4H-silicon carbide (P6₃mc, No. 186), pair made of a vacant Si site and a Cl substitutional on C (Va_{Si}–Cl_{C}), hk configuration, C(h) and Si(k) sites, total magnetic moment 1 μ_B for q = 0 and 0 μ_B for q = -1
functional: HSE06
remark: the carrier changes its orbital on the way; such barriers missed their lab check, and real ones can be far lower
classical activation energy for electron capture at charge 0, from the CC diagram: 0.43 eV
electron capture barrier from Marcus theory (initial charge state 0): 0.49 eV
hole capture barrier from Marcus theory (initial charge state -1): 1.57 eV